Calculated properties

## RbKAgAs (space group P21/m)
PBEsol results
volume: 30.4 Å³/atom

## TiV2O4 (space group Imma)
PBEsol results
elastic Debye temperature: 435.2 K